According to CCSD(T)//ωB97X-D3(BJ), the gas-phase dissociative ionization e⁻ + GeCl2(NH3) → GeCl(NH3) + Cl⁺ + 2 e⁻ (remark: not checked against measurements) has a thermochemical threshold energy at 0 K of 17.03 eV.
At the r²SCAN on r²SCAN+rVV10 geometries level, one He atom in Si$_{42}$C$_{10}$O$_{64}$ model of amorphous silicon oxycarbide containing 9 at.% carbon and no hydrogen (passing through a ring of 12 Si, 1 C and 11 O at one periodic cell's bottleneck, centred 2.86 Å from the nearest atom of the undisturbed structure, closest contact 2.87 Å between He of the gas and O of the glass) (remark: not checked against measurements; the glass is a bond-switching model; the top is approximate, as no saddle converged) shows a barrier to permeation (highest point of the easiest path through the glass, relative to the free gas) of 0.02 eV and a barrier to diffusion (highest point of the easiest path through the glass, relative to the lowest site) of 0.01 eV.
According to r²SCAN+rVV10, EtOH adsorbed on a free monolayer of WSe2 (undissociated, 0.66 molecules/nm²) (remark: not checked against measurements) has an adsorption energy (negative if bound) of -0.29 eV.
At the PBEsol ΔSCF on r²SCAN+rVV10 geometries level, a surface Hf atom (bonded to 6 O, and to N of the adsorbate; 0.8 Å below the adsorbate-free surface's top heavy atom) beside intact adsorbed SiMe2(NMe2)2 on bare monoclinic HfO2(-111) (coverage 0.76 per nm²) (remark: its lab check passed, but had no case like this; its calibration, in a metal, may not carry over; at best metastable, as a reacted form is lower; less sure for a transition metal in a compound) shows a core-level Hf 4f7/2 binding energy (from the vacuum level of the adsorbate-free surface, calibrated to one measured line) of 21.12 eV.
According to r²SCAN, Ti on Ga's site in ZnInGaO4 (R3m) (ordered model, charge +1) has a distance from Ti to O (the 3 nearest O) of 1.87 Å, a stretching force constant between Ti and O (the 3 nearest O) of 12.4 eV/Å², a distance from Ti to O (the 4th nearest O) of 1.96 Å, a stretching force constant between Ti and O (the 4th nearest O) of 5.2 eV/Å², a distance from Ti to O (the 5th nearest O) of 1.98 Å and a stretching force constant between Ti and O (the 5th nearest O) of 4.9 eV/Å².
At the LDA on r²SCAN geometries level, glide on (111) with slip vector 1/6[11$\bar{2}$] in SiC (F$\bar{4}$3m) (glide set, 3% normal compression of the slip plane, enthalpy-type fault energy at the fixed normal stress this strain produces) (remark: not checked against measurements) shows a unstable stacking fault energy (relaxed only along the normal) of 3262 mJ/m² and a fault energy after the whole slip (relaxed only along the normal) of 25.7 mJ/m².
At the r²SCAN+rVV10 with HSE06 band edges level, interstitial Ag in alpha-GeTe (R3m) (with the pure elements as reservoirs) (remark: a lower state may be missing; not checked against measurements) shows a formation energy with Fermi level in mid gap of 1.48 eV and a most stable charge with Fermi level in mid gap of 1 e.
According to r²SCAN+rVV10, the reaction Si-O + H2O → Si-OH + H-O of one molecule with one Si-O bond in vitreous SiO$_2$ (at one 1.65 Å bond picked for a low product, with the attacked Si bonded to 4 O, and the leaving O to 2 Si at an angle of 157° to the bond, in the product) (remark: a learned potential made the glass) has a Bader charge of the attacked Si of 3.26 e, a Bader charge of the leaving O of -1.50 e, a Bader charge of the molecule's O of -1.47 e and a Bader charge of the transferred H of 0.68 e.
According to r²SCAN, an O atom (bonded to 1 In and 2 Zn; 1.83 Å from the defect) at interstitial H (charge +1; as a hydroxyl; nearest metals Zn at 2.3 Å, In at 2.7 Å, Zn at 2.7 Å, Zn at 2.8 Å and In at 2.8 Å) in amorphous ternary oxide containing indium and zinc in a mole ratio of 1 to 3 (remark: not checked against measurements; a learned potential made the glass; without the cell's charged background, about 0.2 eV higher per unit of positive charge; with the core hole its sign may differ) has an initial-state O 1s binding-energy shift (relative to its element's mean in the defect-free film) of 0.14 eV and an initial-state O 1s binding-energy shift (relative to the same atom without the defect) of 0.32 eV.
According to PBEsol on rescaled r²SCAN geometries, an unsupported 1.75-nm-thick nanosheet with (100) faces, made of CoSi (P2$_1$3) (32 atomic layers, both surfaces Co/Si-terminated and cut 1.32 Å above the next Co/Si plane, T = 300 K, transport along the lower-conductivity in-plane <100> direction) (remark: not checked against measurements; functionals differ widely on its moments) has a ballistic conductance per width (Fermi level shifted by -0.2 eV) of 5.19 G₀/nm, a ballistic conductance per width (Fermi level shifted by -0.1 eV) of 5.68 G₀/nm, a ballistic conductance per width (Fermi level shifted by +0.1 eV) of 4.96 G₀/nm and a ballistic conductance per width (Fermi level shifted by +0.2 eV) of 6.20 G₀/nm.
According to harmonic transition-state theory on rev-vdW-DF2, Si$_2$H$_6$* → SiH$_3$SiH$_2$* + H* on Mo(110) precovered with 2.9 (CH$_3$)$_3$CN/nm² (surface cell area 1.75 nm²) (remark: this method missed its lab check on clean surfaces' barriers; the saddle is mainly another motion than the bond's breaking) has a log10 of the reaction probability per collision from the gas (300 °C, if the layer doesn't block it) of -3.6.
According to r²SCAN, an O atom (bonded to 1 In and 2 Ga; 3.85 Å from the defect) at interstitial H (charge -1; as a hydroxyl; nearest metals Zn at 2.4 Å, In at 2.7 Å, In at 2.8 Å, Ga at 2.8 Å and Ga at 3.0 Å) in a-InGaZnO (In:Ga:Zn = 1:3:2) (remark: not checked against measurements; a learned potential made the glass; it may ionize in a larger cell; metals trap two of the electrons, and in HSE06 such forms are almost never as stable as charge +1; without the cell's charged background, about 0.2 eV higher per unit of positive charge; with the core hole its sign may differ) has an initial-state O 1s binding-energy shift (relative to its element's mean in the defect-free film) of -0.79 eV and an initial-state O 1s binding-energy shift (relative to the same atom without the defect) of -0.06 eV.